First-principles data

Formula & Symmetry & Theory & E_RPA(compound) − E_RPA(competing phases) [meV/atom] \\
\hline
Ti3SnO8 & P2 & the RPA on the rivals' mixture (on r²SCAN's orbitals) & 5 \\